[r2SCAN+rVV10 on rescaled r2SCAN geometries] titanium disilicide (space group Cmcm), one C atom captured by the Si monovacancy, lowest-energy Si site, 2 Si + 2 Ti neighbours of C, energy includes creating the Si vacancy, C referenced to diamond, removed Si to its pure element (remark: not checked against measurements): solution energy (without zero-point energy) = 2.02 eV
[RPBE//r2SCAN+rVV10] Si(111), with one OH on each top Si atom, after replacing 2.6 OH per nm² by F, reaction OH(surface) + HF(g) → F(surface) + H2O(g), 1.15 nm² cell (remark: r2SCAN+rVV10 missed its lab check on metals): mean reaction energy (from zero up to this coverage) = -0.38 eV, mean reaction energy (from 0.9 per nm² up to this coverage) = -0.38 eV
[HSE06] interstitial H near the interface of SiO2 on relaxed Si0.25Ge0.75(001), depth 0.4 Å in Si0.25Ge0.75 (interface 1), 2-fold Si coordination for q = +1, 1-fold for q = -1 (remark: one site in one model; its rebonding leaves an atom further out short of a bond; this method missed its lab check): effective correlation energy U (charge 0) = -0.46 eV
[LAK on r2SCAN geometries] amorphous multicomponent oxide with In, Ga and Zn cations in a mole ratio of 3:1:1, O atom (bonded to 4 In; 2.68 Å from the defect) at an O vacancy with one H 3.9 Å away (charge +1; as H on metal; the missing O was bonded to 1 In and 3 Zn; the metals nearest to the vacant site are Zn at 2.0 Å, Zn at 2.1 Å, Zn at 2.4 Å, In at 2.5 Å and In at 3.0 Å) (remark: such values missed their lab check; a learned potential made the glass): quadrupole coupling C_Q of ¹⁷O = -2.27 MHz
[r2SCAN+rVV10] single zinc atom on the (111) face of silver: distance to the nearest Ag atom (at the easiest hop's saddle) = 2.55 Å, height above the clean surface's outermost atom (at the easiest hop's saddle) = 1.99 Å, Bader charge (at the easiest hop's saddle) = 0.18 e, magnitude of its Hirshfeld spin moment (at the easiest hop's saddle) = 0.00 μB
[ωB97M-V//r2SCAN+rVV10] clean TiO2(110) surface of rutile, reaction H2O → OH* + H* (dissociative adsorption), periodic surface cell, 1.15 nm² (remark: r2SCAN+rVV10 missed its lab check on barriers; sensitive to the slab's thickness): activation barrier (from the adsorbed state) = 0.30 eV, transition-state energy (relative to the separated reactants) = -0.80 eV, reverse barrier = 0.52 eV
[PBEsol ΔSCF on r2SCAN+rVV10 geometries] bare (10-10) face of AlN, C atom (bonded to 3 H and C) of adsorbed Pt(MeCp)Me3 (with a ligand detached from its metal), coverage = 1.08/nm2 (remark: not checked against measurements; partly dissociated, with a bond stretched by over 18%): core-level C 1s binding-energy shift (relative to C bonded to 3 H and C in gaseous Pt(MeCp)Me3) = -0.75 eV
[transition-state theory on RPBE with r2SCAN+rVV10's prefactor] a single Al adatom on Cu(110) under 1.5% of biaxial compression (remark: not checked against measurements): rate per path of hopping in the second easiest direction (25 °C) = 4.6e-05 s⁻¹, rate per path of hopping in the second easiest direction (100 °C) = 0.13 s⁻¹, rate per path of hopping in the second easiest direction (250 °C) = 1100 s⁻¹, rate per path of hopping in the second easiest direction (400 °C) = 170000 s⁻¹
[RPBE//r2SCAN+rVV10] amorphous SiO2 with 4.1 OH groups per square nanometer, reaction O-H* + O-Ni(acac)* → (O)2Ni* + Hacac (later ligand exchange; following O-H* + Ni(acac)2 → O-Ni(acac)* + Hacac; the grafted Ni is bonded to one O, one OH and one Si of the surface), periodic surface cell, 1.45 nm² (remark: r2SCAN+rVV10 missed its lab check on barriers; a second program differs on some of this step's energies; a spin crossing wasn't calculated; a structure isn't fully relaxed; its electronic state is in doubt; one patch of a glass that a learned potential made; the path ends above the lowest product, and the step's own rise may be far lower): overall barrier (largest rise from any state to a later one, desorption included) = 2.08 eV
[DD-PBE0 on HSE06 geometries] monoclinic hafnium oxide, barium–tin defect pair (Ba_Hf–Sn_Hf), charge -1, spin 1/2, about C1 symmetry, nucleus: Ba with 8 O at 2.38 to 3.21 Å, part of the defect, 4.43 Å from the atom with the most spin: quadrupole coupling eQVzz/h of ¹³⁷Ba = -118 MHz, net spin on the atom (in its Voronoi cell) = 0.020 electrons
[optB88-vdW//rev-vdW-DF2] decomposition of surface-bound Ni(NO) to Ni* and NO* on Al-terminated Ni2Al3 (10-11) (remark: this method puts whole depositions too far uphill; a ligand is bound by another atom than usual): reaction energy (each species adsorbed separately) = -1.13 eV
[r2SCAN] 4H-silicon carbide, nitrogen–nitrogen defect pair (N_C–N_i), at the h site of C, total magnetic moment 1 μ_B for q = +1 and 0 μ_B for q = 0, metastable configuration for q = +1 (remark: one charge would lose its carrier to a band; from an extrapolated curve; such values missed their lab check): relaxation energy (charge +1, from the geometry of charge 0) = 0.39 eV, Huang Rhys factor (charge +1, from the geometry of charge 0) = 5.9
[binary-encounter-Bethe (BEB) theory on G0W0 levels//ωB97X-D3(BJ)] gaseous HfEt, name: ethylhafnium (remark: not checked against measurements): total electron-impact ionization cross section at 50 eV = 13.7 Å², total electron-impact ionization cross section at 70 eV = 13.5 Å², total electron-impact ionization cross section at 100 eV = 12.5 Å², total electron-impact ionization cross section at 200 eV = 9.37 Å², total electron-impact ionization cross section at 500 eV = 5.29 Å², total electron-impact ionization cross section at 1000 eV = 3.16 Å²
[rev-vdW-DF2] Al2O3(1-102) (α phase, clean surface), ordered monolayer of the phosphonic acid C4H11O3P (R-PO(OH)2 → RPO3H* + H*, R = butyl, H* on a surface anion), molecules packed at 4.11 per nm², 1 to a cell: number of gauche bonds in the tails = 0 per cell, mean number of bonds to the surface = 2 per molecule, mean bond length from the molecule's O to the surface's Al = 1.85 Å
[PBEsol] polar orthorhombic (Pca21) HfO2 with Y on 12.5% of the cation sites and compensating vacancies on 3.12% of the O sites, (001) film at +2% biaxial strain, one quasi-random Hf28Y4O62 cell (remark: not checked against measurements): lattice constant a = 5.344 Å, lattice constant b = 5.156 Å, lattice constant c = 5.045 Å
[PBEsol ΔSCF on r2SCAN+rVV10 geometries] bare Ge(100) slab with p(2×2) dimer buckling, Cl atom (bonded to Zr; one of 3 alike) of intact adsorbed ZrCl4, coverage = 0.78/nm2 (remark: its lab check passed, but had no case like this): core-level Cl 2p3/2 binding energy (from the vacuum level of the adsorbate-free surface, calibrated to one measured line) = 203.22 eV
[r2SCAN] MgO (space group Fm-3m), Mn migration by the interstitial mechanism, path: the lowest for long-range travel, charge +2 (remark: not checked against measurements): migration barrier = 0.67 eV
[LAK on r2SCAN geometries] amorphous In2O3, In atom (bonded to 6 O at 2.12 to 2.31 Å) (the higher in coupling of 2 such), defect-free, quenched sample 6 (remark: such values missed their lab check, which had only other elements; a learned potential made the glass): quadrupole coupling C_Q of ¹¹⁵In = 156 MHz
[HSE06-D3(BJ)//r2SCAN+rVV10] Si0.5Ge0.5(100)-(2×1), with one H on each dimer atom, etch step (*Ge)2(*SiH)Ge• + CCl4(g) → (*Ge)2(*SiH)GeCl + CCl3(g) (the dangling bond taking Cl from CCl4), 1.22 nm² cell (remark: this method missed its lab check on barriers; one random arrangement of the alloy; semilocal DFT tends to lower or remove radicals' barriers): activation barrier (from the adsorbed state) = 0.10 eV, transition-state energy (relative to the separated reactants) = -0.28 eV, reverse barrier (from the adsorbed products) = 0.96 eV, overall barrier (largest rise from any state to a later one, desorption included) = 0.28 eV
[B3LYP-D4/C-PCM with 12 explicit outer waters] aqueous [Ta(C2H4O2)(OH)4]⁻, octahedral, singlet, ligand bound by 2 alcohol O; ligand, in any protonation state: ethylene glycol: mean bond length from Ta to the ligand's alcohol O = 2.030 Å, mean bond length from Ta to hydroxide = 1.995 Å, number of hydrogen bonds donated to the outer waters = 4, number of hydrogen bonds accepted from the outer waters = 7
[RPBE-D3//r2SCAN+rVV10] WCl5 on fluorinated monoclinic ZrO2(-111) with 18.0 F/nm², 0.75 intact molecules per nm² (remark: not checked against measurements; the surface is metastable, as it has a lower form; a bond of the surface opens): adsorption energy (negative if bound) = -0.40 eV
[r2SCAN-D4//ωB97X-D3(BJ)] the gas-phase oxygen transfer Co(CH2CHCH2)(CO)2 + N2O → CoO(CH2CHCH2)(CO)2 + N2 (remark: the same calculation in ωB97M-V missed its lab check on transition metals' reaction enthalpies; a species has a lower, rearranged form): reaction enthalpy at 298 K = -42.4 kJ/mol
[PBEsol on rescaled r2SCAN geometries] platinum dialuminide (space group Fm-3m), self-supporting film (orientation (110), thickness 1.46 nm), 7-layer slab at 300 K, current in the [001] direction (remark: not checked against measurements): ballistic conductance per width (Fermi level shifted by -0.2 eV) = 13.7 G₀/nm, ballistic conductance per width (Fermi level shifted by -0.1 eV) = 13.6 G₀/nm, ballistic conductance per width (Fermi level shifted by +0.1 eV) = 13.2 G₀/nm, ballistic conductance per width (Fermi level shifted by +0.2 eV) = 13.1 G₀/nm
[HSE06 on r2SCAN geometries] amorphous In-Ga mixed oxide with a molar In-to-Ga ratio of 1:5, O atom (bonded to 3 Ga; 2.94 Å from the defect) at an O vacancy holding one H (charge +1; as H on metal; the missing O was bonded to 1 In and 2 Ga; nearest metals Ga at 1.7 Å, Ga at 1.8 Å, In at 2.6 Å, Ga at 3.3 Å and In at 3.7 Å) (remark: such values missed their lab check; a learned potential made the glass): quadrupole coupling C_Q of ¹⁷O = 5.05 MHz
[rev-vdW-DF2] cyclo[CH(CH2CH3)CH2CH2CH2CH2] adsorbed on Ir(100): longest C-C bond length within the adsorbate = 1.55 Å, C-H bond length within the adsorbate = 1.16 Å
[RPBE] silicon diffusion along the (11-24)[1-100] symmetric tilt grain boundary in hexagonal close-packed ruthenium (remark: the same calculation in r2SCAN missed its lab check): activation energy including any defect formation (along [1-100]) = 2.45 eV, activation energy including any defect formation (along [22-4-3]) = 2.03 eV, activation energy in the easiest direction minus the bulk's = -1.98 eV, activation energy in the easiest direction minus the bulk's, plus the segregation energy = -3.11 eV
[RPBE on rescaled rev-vdW-DF2 geometries] Zr-doped Rh(110) (one substitutional Zr in the topmost layer) (remark: the same calculation in rev-vdW-DF2 missed its lab check on pure metals): substitution energy (Zr taken from solid Zr, Rh returned to solid Rh) = -2.55 eV, segregation energy (from the like site 5.2 Å deep, negative if this site is favored) = -0.38 eV
[PBEsol on r2SCAN geometries] Nb4N3 (space group I4/mmm), potassium on the niobium site, lowest-energy inequivalent site, rich limits bounded by the elemental phases or spontaneous vacancy formation, competing compounds not considered (remark: not checked against measurements): solution energy (Nb-rich, K from bulk K) = 4.41 eV, solution energy (N-rich, K from bulk K) = 2.37 eV
[LAK on r2SCAN geometries] amorphous InGaZnO4 of low density (4.75 g/cm³), Zn atom (bonded to 4 O; 3.28 Å from the defect) at an O vacancy holding two H (charge 0; as two H on metals; the missing O was bonded to 2 In, 1 Ga and 1 Zn; nearest metals In at 2.0 Å, Ga at 2.3 Å, Zn at 2.6 Å, In at 2.6 Å and Zn at 3.5 Å) (remark: such values missed their lab check; a learned potential made the glass; includes a lasting rearrangement of the glass): quadrupole coupling C_Q of ⁶⁷Zn = -18.3 MHz
[rev-vdW-DF2] SiHCl2 adsorbed on Si-terminated IrSi(011) (axes b < a < c) precovered with 4.4 PF3 per nm², cell cross-section 1.57 nm^2: shortest bond from adsorbate Si to surface Ir = 2.30 Å, shortest bond from adsorbate Si to surface Si = 2.58 Å, shortest bond from adsorbate H to surface Si = 1.75 Å, shortest bond from adsorbate Cl to surface Si = 2.46 Å, longest Cl-Si bond length within the adsorbate = 2.19 Å, Si-H bond length within the adsorbate = 1.65 Å
[r2SCAN+rVV10] antipolar orthorhombic (Pbca) HfO2 with Al on 6.25% of the cation sites and Nb on 6.25% of the cation sites, clamped to the polar phase's (001) plane at +2% biaxial strain, in its own lowest orientation, one quasi-random Hf28Al2Nb2O64 cell (remark: not checked against measurements): shortest edge of the pseudocubic cell = 4.880 Å, middle edge of the pseudocubic cell = 5.079 Å, longest edge of the pseudocubic cell = 5.339 Å
[TASK on r2SCAN+rVV10 geometries] 2H-WSe2 (P63/mmc) with N on 1% of the Se sites (3.2×10²⁰ cm⁻³), bulk layered crystal, periodic array of neutral dopants, at the undoped r2SCAN+rVV10 lattice, no spin-orbit coupling (remark: not checked against measurements; its carriers are neither clearly free nor bound): energy of the conduction valley at 0.25 of the way from K to H relative to the band edge (undoped host) = 0.186 eV, change on doping in the energy of the conduction valley at 0.25 of the way from K to H relative to the band edge = -0.027 eV, depth of the valence valley at K below the valence band edge (undoped host) = 0.222 eV